Computed values

Formula	Symmetry	Method	Remark	Bulk over shear modulus	Longitudinal sound speed [km/s]	Transverse sound speed [km/s]	Mean sound speed [km/s]	Debye temperature [K]	Minimum lattice thermal conductivity [W/(m K)]
In<sub>4</sub>HgTe<sub>3</sub>	#31	r²SCAN+rVV10	metallic, and in good metals electrons carry most of the heat	4.11	2.65	1.14	1.28	114	0.25
V<sub>2</sub>InBiO<sub>8</sub>	#164	r²SCAN	-	3.74	5.28	2.35	2.65	319	0.91
CuPdNbTi	#99	r²SCAN	metallic, and in good metals electrons carry most of the heat	2.97	5.48	2.64	2.97	356	0.97
YCu2Sb2O4Se2	I4/mmm	r²SCAN+rVV10	metallic, and in good metals electrons carry most of the heat	1.65	4.64	2.68	2.98	354	0.89